Calculated properties

r²SCAN predicts that CaSn (No. 139) has a bandgap calculated with spin–orbit coupling (SOC) of 0.00 eV.

r²SCAN predicts that La2Ni3IrP4 (P-4m2) has a bandgap calculated with spin–orbit coupling (SOC) of 0.00 eV.

r²SCAN predicts that La₂MgPd₄Sb₃ (No. 115) has a bandgap calculated with spin–orbit coupling (SOC) of 0.00 eV.

r2SCAN+rVV10 gives In₂Sn₅Bi₂ (No. 12) a bandgap calculated with spin–orbit coupling (SOC) of 0.00 eV.

r²SCAN gives CoIr₂Ge₄ (No. 12) a bandgap calculated with spin–orbit coupling (SOC) of 0.00 eV.

r²SCAN gives SrPdPtGe₂ (No. 119) a bandgap calculated with spin–orbit coupling (SOC) of 0.00 eV.

r²SCAN predicts that Ba₂PdPt₃Sn₄ (No. 115) has a bandgap calculated with spin–orbit coupling (SOC) of 0.00 eV.

r²SCAN gives Au₄Zn₃ (No. 166) a bandgap calculated with spin–orbit coupling (SOC) of 0.00 eV.

r²SCAN gives Gd4MgIr (F-43m) a bandgap calculated with spin–orbit coupling (SOC) of 0.00 eV.

r²SCAN predicts that HfPd₆Au₂ (No. 12) has a bandgap calculated with spin–orbit coupling (SOC) of 0.00 eV.

r²SCAN predicts that Mg₂RuIrP₂ (No. 72) has a bandgap calculated with spin–orbit coupling (SOC) of 0.00 eV.

HSE06 predicts that Y₂PtAs₂ (No. 186) has a bandgap calculated with spin–orbit coupling (SOC) of 0.00 eV.